Simulation summary

## Hf2TiC3 in I4/mmm
PBEsol results
c33: 549.0 GPa
c44: 166.4 GPa
polycrystalline Poisson's ratio ν (Hill average): 0.205
speed of sound (longitudinal, polycrystalline): 6.886 km/s
transverse sound velocity vt of the polycrystalline aggregate: 4.193 km/s
θD from the mean sound velocity: 610.5 K

## BaThF6 in Fm-3m
PET-MAD-S 1.6 (machine-learned potential) results
E_f: -4.3 eV per atom

## SrTiF6 in R-3m
r²SCAN results
volume: 13 Å3/atom

## RbAlS2 in C2/c
r2SCAN+D4 results
static εr: 7

## Al2BAs3 in P3m1, +1% uniaxial strain along [0001], other dimensions held
N12 results
calculated direct band gap: 0.468 eV

## Sb2AlP2As in P-3m1
r²SCAN results
E_f: 0.0 eV per atom

## AgNiP in F-43m
WC results
remark: without LO-TO splitting
highest phonon wavenumber at q = 0 (without LO–TO splitting): 296 cm^-1

## ScPt6Zn in P4/mmm
HSE06 results
E_f: -0.8 eV per atom

## Ca2ClFAt2 in P-4m2
r2SCAN+D3(BJ)-ATM results
volume: 29 Å3/atom

## Cd3Be3S2Se4 in P3m1
r²SCAN results
volume: 22 Å3/atom

## K2NaLiSSe in Pmm2, -1% biaxial strain in the (100) plane
r2SCAN+D3(BJ) results
remark: without LO-TO splitting
highest phonon wavenumber at q = 0 (without LO–TO splitting): 315 cm^-1

## BeCdO2 in I-42d
r2SCAN+D3(BJ)-ATM results
calculated direct band gap: 2.031 eV

## HfTa2N in P4/nmm
PET-OMat-S (machine-learned potential) results
compression modulus: 205 GPa

## NaRbZnS2 in P3m1
HSE06 results
volumetric mass density: 2.991 g/cc
mean NN distance: 2.622 Å
lattice parameter along the a axis: 4.278 Å
c-axis lattice parameter: 8.336 Å
⟨d⟩ from the Rb site to its 7 NNs: 3.461 Å

## Sr2Cu2ZnO2Se2 in I4/mmm
MACE-MPA-0 (machine-learned potential) results
remark: without LO-TO splitting
highest phonon wavenumber at q = 0 (without LO–TO splitting): 480 cm^-1

## YBiSe2F2 in Pm
HSE06+D3(BJ) results
highest Γ-point phonon frequency of the simulation cell: 380.5 cm^-1
alloy formation enthalpy from the P3m1 parent compounds BiSeF and YSeF: -13.75 meV atom⁻¹